Calculations on an O atom (bonded to 3 Al at 1.73 to 1.96 Å; 5.4 Å into the amorphous Al2O3 from the interface) in a stack of a-Al2O3/a-InGaZn4O7 stack with HSE06 ΔSCF (remark: atoms' shifts narrowly missed their lab check; one small model of the interface) yield a core-level O 1s binding-energy shift (relative to the mean line inside the amorphous Al2O3) of 0.08 eV.
Calculations on an O atom (neighbours Ga at 1.81 Å (which has 4 O), Zn at 1.87 Å (4 O), Zn at 1.91 Å (4 O); 3.98 Å from the defect) at an O vacancy holding one H (charge +1; as H on metal; the missing O was bonded to 4 Zn; nearest metals Zn at 1.6 Å, Zn at 2.0 Å, Zn at 2.1 Å, Zn at 2.9 Å and Zn at 3.5 Å) in amorphous Ga-Zn oxide (Ga:Zn = 1:5) with LAK ΔSCF on r²SCAN geometries (remark: not checked against measurements; a learned potential made the glass; without the cell's charged background, about 0.2 eV higher per unit of positive charge) yield a core-level O 1s binding-energy shift (relative to its element's mean in the defect-free film) of -0.05 eV.